Simulation summary

r2SCAN predicts that the (10-11) surface of Na3PtAu2Sn3 (P-62m) has a surface energy of 0.61 J/m².

r2SCAN gives Al7Ga8Cu15BiAgTe32 (P-4) a Debye mean of the sound speeds of 2.26 km/s, a highest sound speed in any direction of 4.06 km/s, a lowest sound speed in any direction of 1.69 km/s, an acoustic impedance of a polycrystal of 21.9 MRayl and a least lattice thermal conductivity at 300 K by Cahill's model of 0.46 W/(m K).

r2SCAN predicts that AlSc3Ca3Si2 (Fmmm) has a volume of 25.7 Å³ per atom.

r2SCAN gives IrInCs2Te2Se2 (R-3m) a density of 6.63 g/cm³, an energy above competing phases of 118 meV/atom and a cohesive energy of 3.38 eV/atom.

r²SCAN+rVV10 predicts that Bi29In31O (Cm) has a net magnetic moment of 0.00 μB per atom.

HSE06+D3 predicts that CaCdInOHS3 (R-3m) has a computed least direct gap of 2.44 eV, a computed band gap with spin-orbit coupling of 2.07 eV, a density of 4.48 g/cm³ and an energy above competing phases of 63 meV/atom.

r2SCAN predicts that TaMgNdPbO6 (R3) (remark: 4f moments left out) has a net magnetic moment of 0.00 μB per atom.

r2SCAN gives the (10-10) surface of Mg2PtGa (P63/mmc) a surface energy of 1.22 J/m².